Computed values

- Ta2W4Ga5B3 (C2): r2SCAN (remark: doubtful) lattice parameter b 15.47 Å
- SrScP (P4/nmm), substitutional Cl on the P site (ClP), 1 out of 8: PBEsol substitution energy E_sub 0.52 eV
- ScIrGa2, (110) surface slab, slab thickness of about 8 Å, indexed in the ordered cell, Sc atoms nearest the surface replaced with Y: r2SCAN work function 2.96 eV
- double perovskite La2ZnRhO6 (010), 8.5 Å thick film: PBEsol density of electronic states g(E) within roughly 0.2 eV on either side of the Fermi level 0.459 states/eV per atom, degree of spin polarisation around EF -67.71 %, maximum local spin moment 0.498 μ_B
- Sc4GaN5 (Immm): MACE-MPA-0+D3(BJ) (machine-learned potential) shear modulus (VRH average) 143.3 GPa, aggregate Young's modulus Y (VRH) 351.6 GPa, ν (Hill average) 0.226, polycrystalline longitudinal elastic wave velocity vl 9.106 km s⁻¹, speed of sound (shear waves, polycrystal) 5.416 km s⁻¹, ΘD (elastic) 806.2 K
- MgPt2Zn2Ga2 (11-20) (R-3m), 6.5 Å thick film: HSE06 work function 4.45 eV
- Nb3VRu4 (P4/mmm): PBEsol density of electronic states g(E) within roughly 0.4 eV on either side of the Fermi level 0.961 states/eV per atom
- TiWNiCu (P4mm), Pt substituting for Cu, 1 in 8: PBEsol+DMFT largest persistent d-electron local moment in the paramagnet 0.298 μ_B, largest instantaneous d-electron local moment 1.667 μ_B
- 2H-tungsten ditelluride, substitutional Pb on the W site (PbW), 1 out of 8: rVV10 (remark: doubtful) net spin magnetisation per cell 0.390 μ_B, maximum local spin moment 0.101 μ_B
- TiNbWO8 (Amm2): HSE06 (remark: doubtful: the cell isn't fully relaxed) density of electronic states g(E) within roughly 0.4 eV on either side of the Fermi level 0.004 states/eV per atom, maximum local spin moment 0.712 μ_B
- YAlCO (P63mc): r2SCAN+D3(BJ) volume 13.3 A^3/atom
- Ca6Sn2O (P-3m1), neutral He interstitial, 27-atom cell, from the pure elements: PET-OMAD-S (machine-learned potential) formation energy E_f 1.70 eV